DFT results

Al2O3/4H-SiC(0001) stack, O atom (bonded to 3 Al at 1.78 to 1.81 Å; 1.7 Å into the amorphous Al2O3 from the interface at the C face (000-1) of 4H-SiC) in a stack by HSE06 (remark: one small model of the interface) => IAO-derived net atomic charge q(O) in the ground state -0.89 e
otherwise H-covered Si(001) with a (2×1) reconstruction, reaction SiHCl3(g) → SiHCl2* + Cl* (dissociative adsorption; SiHCl2 goes to the Ge atom and Cl to the Si atom) at neighbouring atoms of two dimers in one row (bare Si and bare Ge), 2.36 nm² slab cell by transition-state theory on r2SCAN+rVV10 (remark: this method missed its lab check on barriers) => log10 of the rate constant in s⁻¹ from the adsorbed state at 800 °C 10.8, log10 of the rate constant in s⁻¹ from the adsorbed state at 1000 °C 11.0
Ti vacancy in a stack of amorphous HfO2 between Ti3AlC(001) electrodes, first atomic layer on the electrode side of interface 1, site bound to 4 Al, 1 C and 1 O, 7.2×10¹³ defects/cm² by HSE06 (remark: one site in one model; includes a wider rearrangement of the stack; run without spin; only its sign was checked against measurements) => ΔSBH for electrons (positive = increase in effective work function) 0.18 eV
(Ca, Ti)-codoped w-AlN with Ca on 25% and Ti on 25% of cation sites, fully relaxed Al24Ca12Ti12N48 supercell, one special quasi-random structure by HSE06 (remark: the same calculation in r2SCAN+rVV10 missed its lab check) => electromechanical coupling coefficient k_t² 11.5 %
amorphous In-Ga-Zn-O (In:Ga:Zn = 3:1:2), O atom (bonded to 3 In and 1 Zn at 1.90 to 2.35 Å), defect-free quenched configuration #3 by LAK on r2SCAN geometries (remark: such values missed their lab check; a learned potential made the glass) => C_Q (e²qQ/h) of ¹⁷O 1.82 MHz
F loss from TeF3⁺ to give TeF2⁺ in the gas phase by ωB97M-V//ωB97X-D3(BJ) (remark: not checked against measurements) => 0 K dissociation energy 3.97 eV
In-Ga-O in the amorphous phase (In:Ga at. ratio 1:2), In atom (bonded to 5 O; to 6 O without the defect; 2.22 Å from the defect) at an O vacancy (charge 0; the missing O was bonded to 1 In and 2 Ga; nearest metals Ga at 1.6 Å, Ga at 1.7 Å, In at 2.2 Å, In at 3.3 Å and Ga at 3.5 Å) by r²SCAN (remark: not checked against measurements; a learned potential made the glass; with the core hole its sign may differ) => initial-state In 1s core-level shift (CLS) from the mean In binding energy in the defect-free film 0.10 eV, initial-state chemical shift of the In 1s XPS binding energy from the same atom's defect-free value 0.39 eV
gaseous CH2NH2, name: aminomethyl radical by PBE0-D3(BJ)//ωB97X-D3(BJ) (remark: not checked against measurements; the ion is at best metastable) => vertical detachment energy of the anion 0.19 eV